First-principles data

| Crystal | Symmetry | Method | Remark | Result |
|---|---|---|---|---|
| YLuSc2O6 | R3 | LAK | doubtful: it includes the strain energy of another functional's geometry | energy of mixing from YSc3O6 and YLu3O6 in the R3 structure 10.53 meV/atom |
| ordered GaS0.5Se0.5 | P-6m2 | MACE-MPA-0+D3(BJ) (machine-learned potential) | - | shear modulus (Hill average) 21.52 GPa; Young's modulus (Hill average) 54.33 GPa; elastic constant C11 105.7 GPa; elastic constant C12 33.04 GPa; elastic constant C13 14.26 GPa; elastic constant C33 44.90 GPa |